Computed values

When the (110) surface of BaCaGa4O8 (space group Imm2) (ending in O over GaO, from the bulk band edges) is calculated with DFT (r2SCAN), the IP is 7.3 eV.
We ran hybrid DFT (HSE06) on a W vacancy in 2H-WSe2 (remark: at or just beyond a band edge in HSE06) and found that its (0/1+) donor level above the valence band is -0.01 eV and its (0/1+) donor level below the conduction band is 1.45 eV.
When a Li atom occupying a Ga lattice site in ZB GaAs (in the growth regime where the defect forms most readily) is calculated with r2SCAN with HSE06 band edges (remark: further charges may be stable), the formation energy (EF = Eg/2) is 0.99 eV.
We ran r2SCAN with HSE06 band edges on a S vacancy in tetragonal GeS2 (space group I-42d) and found that its free-to-bound emission linewidth at 300 K (hole capture in charge state -1) is 0.43 eV.